Computed values

Within PBEsol, Ag3MnF7 (Cm) is found to have a compression modulus of 43 GPa.

Within PET-OMat-S (machine-learned potential), Ga5Al3As4Sb4 (Cm) is found to have a compression modulus of 53 GPa.

monoclinic Sr<sub>2</sub>CuGe<sub>2</sub> (C2/m) was studied in PET-OMat-S (machine-learned potential), where its compression modulus equals 43 GPa.

cubic ScHfCuGa (F-43m) was studied in MACE-MPA-0 (machine-learned potential), where its compression modulus equals 95 GPa.

trigonal Fe<sub>8</sub>CoNi (P3m1) was studied in MACE-MPA-0 (machine-learned potential), where its compression modulus equals 63 GPa.

monoclinic AlIn<sub>4</sub>NAs<sub>3</sub>Sb (Cm) was studied in PET-OMAD-S (machine-learned potential), where its compression modulus equals 60 GPa.

triclinic Zn<sub>4</sub>Hf<sub>3</sub>SnO<sub>12</sub> (P-1) was studied in MACE-MPA-0 (machine-learned potential), where its compression modulus equals 173 GPa.

tetragonal Zr<sub>4</sub>NbC<sub>4</sub> (I4/m) was studied in PBEsol, where its compression modulus equals 204 GPa.

orthorhombic LaCu<sub>2</sub>Au (Cmcm) was studied in HSE06, where its compression modulus equals 73 GPa.

Within PBEsol, LiMgLa2Rh2Si4 (C222) (remark: doubtful: it relaxed to a cell whose proportions differ from the given one's by over 8%) is found to have a compression modulus of 109 GPa.

tetragonal In<sub>5</sub>As<sub>4</sub>Sb (I-4) was studied in MACE-MPA-0 (machine-learned potential), where its compression modulus equals 48 GPa.

Within LDA, Sc6AlGaO (F-43m) is found to have a compression modulus of 88 GPa.